DFT results

Compound  Space group  Case  Method  Remark  Result
CdZnTe2  P3m1  electrons  HSE06 with spin–orbit coupling  -  maximum PF/τ at 900 K with a Seebeck coefficient of at least 100 μV/K in magnitude 6.5 ×10¹⁰ W/(m K² s)
Cu2MgSiS4  I-42m  300 K  r2SCAN  -  κ_lat 5.9 W/m·K; κ_lat without phonon-isotope scattering 5.9 W/m·K; lattice thermal conductivity κL for 100 nm grains 2.9 W/m·K; lattice thermal diffusivity αL 3.0 mm²/s; isochoric heat capacity per unit volume 1.94 MJ/(m³ K); anharmonic linewidth/frequency (heat-capacity-weighted, %) 2.8
Rb3PdF5  P4/mbm  -  r2SCAN  has imaginary modes  maximum imaginary frequency in the phonon spectrum (given as negative) -63 1/cm; phonon cut-off frequency ν_max 572 1/cm; highest Γ-point LO phonon wavenumber 572 1/cm
Bi2W3O10(TeO3)2  C2/c  -  r2SCAN  -  root-mean-square displacement of tellurium atoms along a at 298 K 0.088 angstrom; rms displacement of Te along the b axis at 298 K 0.095 angstrom; u_rms of Te along c at 298 K 0.083 angstrom; root-mean-square displacement of oxygen atoms along a at 298 K 0.100 angstrom; rms displacement of O along the b axis at 298 K 0.104 angstrom; u_rms of O along c at 298 K 0.100 angstrom